DFT results

- aqueous conversion of [VO(H2O2)(O2)(H2O)3]⁺ (distorted pentagonal bipyramidal, singlet, ligand bound by 2 O and 1 OH, protonated at O and coordinated O) to [VO(H2O2)(O2)(H2O)2]⁺ (pentagonal pyramidal, singlet, ligand bound by 2 O and 1 OH, protonated at O and coordinated O), balanced by liquid water; ligand, in any protonation state: peroxide: r²SCAN-D4/SMD//B3LYP-D4 with no outer waters (remark: not checked against measurements) standard Gibbs energy change at 25 °C 11.4 kJ/mol
- monoclinic HfO₂, gold interstitial (Auᵢ), net magnetization 1 μB (q = 0), 0 μB (q = -1): r²SCAN (remark: one charge is never the lowest (negative U)) mass-weighted displacement ΔQ between the charge states (0/-1) 10.05 amu^½ Å, largest displacement of an atom between the charge states (0/-1) 1.03 Å
- aqueous cleavage of the Si-O bond of Si(OH)2-O in the ring Si(OH)2O(Si(OH)2O)2 (a cluster model of strained SiO2) by H3PO4, plus 3 explicit H2O, etchant conc. 1 M, proceeding associatively: r²SCAN-D4/SMD//B3LYP-D4 (remark: this method missed its lab check) Gibbs energy of the reactant complex relative to the separated reactants (25 °C) -8.8 kJ/mol, Gibbs energy of the first transition state relative to the separated reactants (Si-O forms and H transfer, 25 °C) 63.2 kJ/mol, Gibbs energy of the intermediate relative to the separated reactants (adduct, 25 °C) 44.9 kJ/mol, Gibbs energy of the second transition state relative to the separated reactants (Si-O breaks and 3 H transfers, 25 °C) 54.1 kJ/mol, Gibbs energy of the product complex relative to the separated reactants (25 °C) 10.2 kJ/mol
- Pt (space group Fm-3m), (110) surface, 15.3 Å slab, with a stepped cut in a cell of 2.79 × 7.88 Å: r²SCAN (remark: a lower, probably false magnetic state was set aside) work function 5.49 eV; vs lab value: work function = 5.84 eV (single crystal, (110) face, field emission)
- atomic H adsorbed on Ge(110), with one H on each top Ge atom, surface coverage 0.74 /nm²: r²SCAN+rVV10 (remark: at best metastable, as a reacted form is lower in r2SCAN+rVV10; a bond of the surface opens) shortest bond from adsorbate H to surface Ge 1.53 Å
- quartz (SiO₂) (space group P3₂21, No. 154), hydrogen-gallium pair (Hᵢ–Ga_Si), charge 0, atom: O with 1 H at 0.98 Å, 1 Si at 1.68 Å and 1 Ga at 1.99 Å, 1.0 Å from the defect: r²SCAN ΔSCF (remark: such values missed their lab check) core-level O 1s binding-energy shift (relative to the perfect crystal) 1.75 eV, initial-state part of the O 1s shift (relative to the perfect crystal) 1.72 eV, final-state (screening) part of the O 1s shift (relative to the perfect crystal) 0.03 eV
- gas-phase reaction GaCl3(py) → GaCl3 + pyridine, py: pyridine: a collision-limit estimate on PBE0-D3(BJ) (remark: not checked against measurements) log10 of an upper bound on the high-pressure rate constant in s⁻¹ (200 °C) 2.0, log10 of an upper bound on the high-pressure rate constant in s⁻¹ (300 °C) 4.8, log10 of an upper bound on the high-pressure rate constant in s⁻¹ (400 °C) 6.7
- otherwise H-covered GaN(0001), with one Si atom in the nearest like top site that isn't bonded to the site, reaction NH2* + H* → NH3(g) (recombinative desorption) at two neighbouring top atoms (Ga-NH2 and Ga-H), H on three top atoms in four, 1.05 nm² cell: transition-state theory on RPBE//r²SCAN+rVV10 (remark: r2SCAN+rVV10 missed its lab check on barriers; a higher saddle may lie on the way; the products lie above the transition state; the surface rearranged as it relaxed) log10 of the rate constant of crossing the barrier in s⁻¹ (700 °C) 6.1, log10 of the rate constant of crossing the barrier in s⁻¹ (900 °C) 7.5, log10 of the rate constant of crossing the barrier in s⁻¹ (1100 °C) 8.5
- amorphous In-Ga oxide (In:Ga = 1:5), O atom (bonded to 3 Ga; 3.86 Å from the defect) at an O vacancy holding one H (charge +1; as H on metal; the missing O was bonded to 3 Ga; nearest metals Ga at 1.8 Å, Ga at 2.2 Å, Ga at 2.3 Å, Ga at 2.8 Å and Ga at 3.4 Å): r²SCAN (remark: not checked against measurements; a learned potential made the glass; without the cell's charged background, about 0.2 eV higher per unit of positive charge; with the core hole its sign may differ) initial-state O 1s binding-energy shift (relative to its element's mean in the defect-free film) 0.05 eV, initial-state O 1s binding-energy shift (relative to the same atom without the defect) 0.31 eV
- bare NiAl(110), O atom (bonded to C, and to Al of the surface; accepting an H bond from O) of intact adsorbed hexafluoroacetylacetone (enol), coverage 1.08 per nm²: RPBE ΔSCF on r²SCAN+rVV10 geometries (remark: its lab check passed, but had no case like this) core-level O 1s binding energy (from the Fermi level, calibrated to one measured line) 531.15 eV
- hydrogenated amorphous silicon carbide (a-SiC:H, 42 at.% H, Si₄₀C₄₄H₆₀ cell), one N2 molecule, guest in the most stable position of one cell, its centre 2.08 Å from the nearest atom of the empty glass, nearest guest–host pair N–H at 2.01 Å: rev-vdW-DF2 on r²SCAN+rVV10 geometries (remark: not checked against measurements; the glass is a bond-switching model) solution energy (from the free gas, negative if bound) 0.39 eV
- Ta(N(CH3)2) adsorbed on Si-terminated TaSi2(10-12): RPBE//rev-vdW-DF2 (remark: the same calculation in rev-vdW-DF2 missed its lab check) formation energy (against Ta(s), CH4(g), NH3(g) and H2(g)) 1.48 eV
- gas-phase reaction MoCl4(NCMe)2 → MoCl4(NCMe) + MeCN, NCMe: acetonitrile: a collision-limit estimate on ωB97M(2)//PBE0-D3(BJ) (remark: not checked against measurements) log10 of an upper bound on the high-pressure rate constant in s⁻¹ (200 °C) 11.9, log10 of an upper bound on the high-pressure rate constant in s⁻¹ (300 °C) 12.9
- polar Pca2₁ phase of Hf₀.₅Zr₀.₅O₂ with 6.25 cat.% Ce, (111) film, equibiaxial strain +2%, one SQS realization, cell contents Hf₁₅Zr₁₅Ce₂O₆₄: r²SCAN+rVV10 mean Bader charge of Ce 2.42 e, mean Bader charge of Hf 2.73 e, mean Bader charge of Zr 2.69 e, mean Bader charge of O -1.35 e
- CaAuCd (space group Pnma), r2SCAN structure, axes b < a < c: PBEsol + Boltzmann transport with a constant mean free path (remark: not checked against measurements) transverse orbital magnetoresistance Δρ/ρ (averaged over three axes, with field times mean free path at 100 T nm) 3.2 %, transverse orbital magnetoresistance Δρ/ρ (averaged over three axes, with field times mean free path at 1000 T nm) 59 %, longitudinal orbital magnetoresistance Δρ/ρ (averaged over three axes, with field times mean free path at 100 T nm) 1.4 %, longitudinal orbital magnetoresistance Δρ/ρ (averaged over three axes, with field times mean free path at 1000 T nm) 21 %
- clean W(110) surface, surface W atom (bonded to H and 10 W, and to C and Al of the adsorbate; 0.1 Å above the adsorbate-free surface's top heavy atom) beside reacted AlEt3 (split into C2H5Al (on W) and 2 × C2H5 (on W)), at a coverage of 0.88/nm²: r²SCAN+rVV10 (remark: other products may be lower) bond length W-H 2.05 Å, shortest bond length W-W 2.69 Å, longest bond length W-W 3.22 Å, bond length W-C (to the adsorbate) 2.32 Å, bond length W-Al (to the adsorbate) 2.96 Å
- gas-phase dissociation iPr-amd → CH3CHNC(CH3)NCH(CH3)2 + CH3, parent molecule: the neutral radical of the N,N'-diisopropylacetamidinato ligand: B2GP-PLYP-D3(BJ)//ωB97X-D3(BJ) (remark: not checked against measurements) bond dissociation energy at 0 K 0.87 eV
- gas-phase reaction HCl + Si(CH3)(OSiH3)3 → CH4 + SiCl(OSiH3)3, second reactant: a molecular model of a methyl; surface modeled: a low-k organosilicate: PBE0-D3(BJ)//ωB97X-D3(BJ) (remark: not checked against measurements) activation enthalpy at 298 K (from separated reactants, singlet path) 144.8 kJ/mol
- SiN(C(CH3)(NCH3))(CH3) adsorbed on Ni-terminated δ-Ni2Si(100) (axes b < a < c): rev-vdW-DF2 (remark: the surface itself rearranges) net Bader charge on the adsorbate 0.23 e, work function change on adsorption (one adsorbate per 1.05 nm²) -1.47 eV, highest harmonic wavenumber of the adsorbate 3069 cm-1
- AlN, vacant aluminum site (VAl), net magnetization 3 μB (q = 0), 2 μB (q = -1): HSE06 (remark: such values missed their lab check) relaxation energy (charge 0, from the geometry of charge -1) 0.63 eV, Huang Rhys factor (charge 0, from the geometry of charge -1) 10, effective phonon energy (charge 0, along the 0/-1 configuration coordinate) 52 meV, relaxation energy (charge -1, from the geometry of charge 0) 0.64 eV, Huang Rhys factor (charge -1, from the geometry of charge 0) 9.1, effective phonon energy (charge -1, along the 0/-1 configuration coordinate) 60 meV
- fragmentation of an isolated Si(SiCl₃)Cl₂ molecule into SiCl₂⁻ and SiCl₃ upon electron attachment: PBE0-D3(BJ)//ωB97X-D3(BJ) (remark: not checked against measurements) thermochemical threshold energy at 0 K 0.39 eV
- Ru(0001) slab with a (2×2) O_hcp adlayer at ¼ ML and 4.0 added Cl adatoms per nm², reaction 1/2 Cl2(g) → Cl(surface), simulation cell with a 1.01 nm² cross-section parallel to the surface: RPBE//r²SCAN+rVV10 (remark: r2SCAN+rVV10 missed its lab check; a rebuilt layer, which a real surface needn't reach) mean reaction energy (from zero up to this coverage) -1.56 eV
- the reaction CH3C(CH3)OH* → CH3C(CH2)OH* + H* on Cu(111): rev-vdW-DF2 (remark: this method missed its lab check) activation barrier from the adsorbed reactant 0.47 eV
- post-reaction complex of the silylation TaI₅ + Si₂H₆ → Ta(SiH₃)I₄ + SiH₃I in the gas phase, S = 0: r²SCAN-D4//ωB97X-D3(BJ) (remark: not checked against measurements) enthalpy at 298 K relative to the separated reactants 24.7 kJ/mol
- asymmetric 37° (4̄ 3̄ 5)/(1̄ 0 1) boundary in a θ-CuAl₂ bicrystal: r²SCAN (remark: a lower structure may exist) excess volume per area 0.06 Å, shortest Al-Al distance 2.62 Å, shortest Al-Cu distance 2.43 Å, shortest Cu-Cu distance 2.30 Å
- tetragonal (P42/nmc) ZrO2 with Al on 12.5% of the cation sites and W on 6.25% of the cation sites, stress-free, one quasi-random Zr26Al4W2O64 cell: PBEsol (remark: the same calculation in r2SCAN+rVV10 missed its lab check; the tetragonal cell is distorted, and is tetragonal only on average) mean static permittivity (at fixed strain) 33.1, lowest principal static permittivity (at fixed strain) 20.6, middle principal static permittivity (at fixed strain) 31.6, highest principal static permittivity (at fixed strain) 47.1
- ZrHfO₄ (space group P2₁, No. 4), phosphorus interstitial (Pᵢ), ordered alloy, at the chemical-potential limit that minimizes the defect formation energy, μ_P = 0 eV referenced to the element: r²SCAN with HSE06 band edges (remark: a lower state may be missing; not checked against measurements) formation energy with Fermi level in mid gap 4.27 eV
- gas-phase electron-impact dissociative ionization NH₃ + e⁻ → H⁺ + NH₂ + 2e⁻: ωB97M-V//ωB97X-D3(BJ) thermochemical threshold energy at 0 K 17.99 eV
- gaseous PMe, name: methylphosphorus: ωB97M-V//ωB97X-D3(BJ) P 3p share of the extra electron's orbital in the relaxed anion 94 %, root-mean-square radius of the extra electron's orbital in the relaxed anion 1.8 Å
- amorphous In-Ga-Zn oxide (In:Ga:Zn = 3:1:1), In atom (bonded to 5 O; 3.84 Å from the defect) at an O vacancy holding one H (charge +1; as H on metal; the missing O was bonded to 2 In and 2 Zn; nearest metals Zn at 2.0 Å, In at 2.1 Å, In at 2.4 Å, Zn at 2.6 Å and Zn at 3.1 Å): r²SCAN (remark: not checked against measurements; a learned potential made the glass; without the cell's charged background, about 0.2 eV higher per unit of positive charge; with the core hole its sign may differ) initial-state In 1s binding-energy shift (relative to its element's mean in the defect-free film) 0.10 eV, initial-state In 1s binding-energy shift (relative to the same atom without the defect) 0.02 eV
- reaction Mo((CH3)3CNH)(NH)* → Mo((CH3)3CNH)N* + H* on Mo/N-terminated β-Mo2N(001): r²SCAN+rVV10//rev-vdW-DF2 (remark: this method puts whole depositions too far uphill) reaction energy (each species adsorbed separately) 0.21 eV
- the gas-phase dissociation AlMe(NEt2)⁻ → Al(NEt2) + CH3⁻: ωB97M-V//ωB97X-D3(BJ) (remark: not checked against measurements) dissociation energy at 0 K 2.60 eV